DFT results

Within GGA-PBE, Er3Co6Al2 [Im-3m, no. 229] is found to have a cell parameter a of 8.834 Å.
La2FeAlO6 [R-3, no. 148] (+0.75% biaxial strain in the (0001) plane) was studied in GGA-PBE (remark: not the ground state), where its cell parameter a equals 5.578 Å, its c lattice constant equals 13.30 Å, its theoretical density equals 6.345 g/cm3, its mean NN distance equals 2.044 Å, its d_min(Al–first shell) equals 1.932 Å and its longest Al–X distance (X = first-shell neighbor) equals 1.932 Å.
Ti3Ta2Nb2N7 [R3m, no. 160] was studied in GGA-PBE, where its cell parameter a equals 3.059 Å, its c lattice constant equals 53.38 Å, its theoretical density equals 9.092 g/cm3 and its mean NN distance equals 2.159 Å.
Within GGA-PBE, VNI [Cmmm] (at 6 GPa) is found to have a cell parameter a of 6.403 Å, a cell length b of 9.858 Å, a c lattice constant of 3.108 Å, a theoretical density of 6.494 g/cm3, a mean NN distance of 2.185 Å and an avg. NN distance at the I site (3 neighbors) of 2.703 Å.
Within GGA-PBE, MgZnO2 [Pmn21] is found to have a cell parameter a of 3.301 Å, a cell length b of 5.672 Å, a c lattice constant of 5.241 Å, a theoretical density of 4.119 g/cm3, a mean NN distance of 1.990 Å and a d_min(Zn–first shell) of 1.998 Å.
Within r²SCAN, Pd3Au3Sn2 [Pmm2] (at 4 GPa) is found to have a cell parameter a of 4.665 Å, a cell length b of 5.885 Å, a c lattice constant of 4.940 Å, a theoretical density of 14.05 g/cm3, a mean NN distance of 2.818 Å and a d_min(Au–first shell) of 2.798 Å.
Cs2PbCdBr6 [Pmm2, no. 25] (+2.4% uniaxial strain along [010]) was studied in DFT-LDA, where its cell parameter a equals 5.581 Å, its cell length b equals 11.28 Å, its c lattice constant equals 5.619 Å, its theoretical density equals 5.001 g/cm3, its mean NN distance equals 2.956 Å and its d_min(Pb–first shell) equals 2.791 Å.
SrPbO3 [Cmcm, no. 63] was studied in GGA-PBE, where its cell parameter a equals 3.371 Å, its cell length b equals 11.12 Å, its c lattice constant equals 8.037 Å, its theoretical density equals 7.556 g/cm3, its mean NN distance equals 2.283 Å and its min. NN distance for Pb equals 2.193 Å. In experiments on SrPbO3 (perovskite, Pnma), the density is 7.828 g/cm³ (from unit-cell volume).
NaBiS2 [R-3m] (at 1.5 GPa) was studied in GGA-PBEsol, where its cell parameter a equals 3.981 Å, its c lattice constant equals 19.85 Å, its theoretical density equals 5.414 g/cm3, its mean NN distance equals 2.818 Å, its d_min(S–first shell) equals 2.804 Å and its longest S–X distance (X = first-shell neighbor) equals 2.860 Å.
WMoSe4 [P-3m1] was studied in PBE+D3(BJ), where its cell parameter a equals 3.277 Å, its c lattice constant equals 25.50 Å, its theoretical density equals 8.341 g/cm3 and its mean NN distance equals 2.530 Å.
Within GGA-PBE, ordered Mg0.4Zn0.6O [R3m, no. 160] (-2% uniaxial strain along [0001]) is found to have a cell parameter a of 3.286 Å, a c lattice constant of 39.00 Å, a theoretical density of 4.436 g/cm3, a mean NN distance of 1.984 Å, a d_min(Mg–first shell) of 1.980 Å and a longest Mg–X distance (X = first-shell neighbor) of 1.983 Å.
Within GGA-PBEsol, Li4Na2HgPb [P4/mmm, no. 123] (+1.6% biaxial strain in the (001) plane) is found to have a cell parameter a of 5.051 Å, a c lattice constant of 6.619 Å, a theoretical density of 4.735 g/cm3, a mean NN distance of 3.010 Å, a d_min(Pb–first shell) of 3.000 Å and a longest Pb–X distance (X = first-shell neighbor) of 3.571 Å.
Within GGA-PBE, Sn2Si6C7Ge [P3m1, no. 156] is found to have a cell parameter a of 3.287 Å, a c lattice constant of 22.26 Å, a theoretical density of 4.486 g/cm3, a mean NN distance of 1.972 Å, a d_min(Ge–first shell) of 2.307 Å and a longest Ge–X distance (X = first-shell neighbor) of 2.412 Å.
Au4PbGeP4 [Amm2] (+1.5% biaxial strain in the (010) plane) was studied in GGA-PBE, where its cell parameter a equals 11.39 Å, its cell length b equals 3.221 Å, its c lattice constant equals 11.63 Å, its theoretical density equals 9.271 g/cm3, its mean NN distance equals 2.399 Å and its d_min(P–first shell) equals 2.212 Å.
L10 NiFe (-3% biaxial strain in the (001) plane) was studied in GGA-PBEsol, where its cell parameter a equals 2.392 Å, its c lattice constant equals 3.636 Å, its theoretical density equals 9.139 g/cm3, its mean NN distance equals 2.392 Å, its d_min(Ni–first shell) equals 2.392 Å and its longest Ni–X distance (X = first-shell neighbor) equals 2.483 Å. When unstrained NiFe (tetrataenite, P4/mmm) is measured, a = 2.533, c = 3.582 Å (X-ray diffraction) and the density is 8.275 g/cm³ (calculated from cell).
Within GGA-PBEsol, Mo6NiS8 [R-3] (at 8 GPa) is found to have a cell parameter a of 8.942 Å, a c lattice constant of 10.25 Å, a theoretical density of 6.250 g/cm3, a mean NN distance of 2.324 Å, a d_min(S–first shell) of 2.132 Å and a longest S–X distance (X = first-shell neighbor) of 2.477 Å.
ordered Ba0.75Sr0.25SnO3 [Pmm2, no. 25] (-2.4% uniaxial strain along [100]) was studied in GGA-PBEsol, where its cell parameter a equals 5.664 Å, its cell length b equals 8.232 Å, its c lattice constant equals 5.867 Å, its theoretical density equals 7.081 g/cm3, its mean NN distance equals 2.181 Å and its d_min(Sr–first shell) equals 2.608 Å.
TaMoSe4 [Cm] (-2% biaxial strain in the (100) plane) was studied in PBE+D3(BJ), where its cell parameter a equals 12.67 Å, its cell length b equals 3.291 Å, its c lattice constant equals 5.713 Å, its theoretical density equals 8.359 g/cm3, its mean NN distance equals 2.540 Å and its d_min(Se–first shell) equals 2.532 Å.
Within GGA-PBEsol, Zn3SSeTe [Imm2] is found to have a cell parameter a of 4.035 Å, a cell length b of 4.036 Å, a c lattice constant of 16.97 Å, a theoretical density of 5.224 g/cm3 and a mean NN distance of 2.431 Å.
Within GGA-PBEsol, CsGaF4 [I-4m2, no. 119] (remark: doubtful) is found to have a cell parameter a of 7.734 Å, a c lattice constant of 3.948 Å and a mean NN distance of 1.997 Å.
InGa4P3As2 [R3m] was studied in GGA-PBE, where its cell parameter a equals 4.018 Å, its c lattice constant equals 49.49 Å, its theoretical density equals 4.582 g/cm3, its mean NN distance equals 2.438 Å, its d_min(P–first shell) equals 2.386 Å and its longest P–X distance (X = first-shell neighbor) equals 2.569 Å.
Within GGA-PBE, PrFe4Bi12 [Immm, no. 71] is found to have a cell parameter a of 9.664 Å, a cell length b of 9.666 Å and a c lattice constant of 9.688 Å.
Within PBE+U, BaY2FeO5 [P4/mbm, no. 127] is found to have a cell parameter a of 6.571 Å and a c lattice constant of 5.868 Å.
Within GGA-PBE, GaAlAsSb [R3m] (+1.6% biaxial strain in the (0001) plane) is found to have a cell parameter a of 4.289 Å, a c lattice constant of 20.59 Å, a theoretical density of 4.456 g/cm3, a mean NN distance of 2.557 Å, a d_min(Ga–first shell) of 2.499 Å and a longest Ga–X distance (X = first-shell neighbor) of 2.651 Å.